1. NbOBrI2 [C2/m], -0.5% biaxial strain in the (010) plane: r2SCAN+D3(BJ) largest Nb–ligand distance in the first coordination shell 1.929 Å, out-of-plane strain ε⊥ for the (010) orientation 0.024 %